Calculated properties

Task: estimate the v2-sregTM result for the (110) surface of MgZnS2 in Pmn21 (10.1 Å film).
Answer: ionization energy 6.29 eV

Q: What does LDA give for a 2D sheet of AlB<sub>2</sub>N<sub>3</sub> in #193 (5L)?
A: The ionization energy is 5.60 eV.